{"formula": "MoO₂(OH)₂·H₂O", "sg": "C2, No. 5", "xc": "r²SCAN+D4, an upper bound", "potential well depth ΔE of the polar state [meV per atom]": 211.0}